Simulation summary

r²SCAN predicts that Ti2FePt (space group #123) has a DOS at EF with SOC of 0.55 per eV per atom and a binding energy per atom relative to free atoms (SOC included) of 5.36 eV atom⁻¹.
r²SCAN predicts that Mg4IrZn (space group #140) has a DOS at EF with SOC of 0.42 per eV per atom and a binding energy per atom relative to free atoms (SOC included) of 2.68 eV atom⁻¹.